Computed values

CsRbAuAs [Ama2]; DSH; calculated band gap: 2.12 eV
chalcostibite copper antimony disulphide, uniaxial strain ε = +1% along [001]; HSE06; calculated band gap: 1.61 eV [measured: CuSbS2 (Pnma): band gap 1.5 eV (direct, p-type)]
ordered ZnSe0.25S0.5Te0.25 [Cm]; HSE06; calculated band gap: 1.69 eV
ordered BeHgS0.5Te1.5 [Pmm2], (001) in-plane biaxial strain of -3%; WC (remark: doubtful: the gap is so narrow that the bands may be crossed or inverted); calculated band gap: 0.05 eV
Nb3HfCN3 [P4mm]; HSE06; calculated band gap: 0.00 eV
Hg3NI3 [Pm]; HSE06; calculated band gap: 0.73 eV
LiSnBi [R-3m]; HSEsol; calculated band gap: 0.00 eV
chalcopyrite AISe [I-42d], uniaxial strain ε = -4.5% along [110]; GAM; calculated band gap: 0.21 eV [measured: unstrained AgInSe2 (I-42d): band gap 1.18 eV]